Calculated properties

PbZr15O32 (P1) was studied in r²SCAN, where its shear modulus equals 86 GPa and its Young's modulus equals 223 GPa.

AsInSe (Pbam) was studied in r2SCAN+rVV10, where its shear modulus equals 14 GPa and its Young's modulus equals 35 GPa.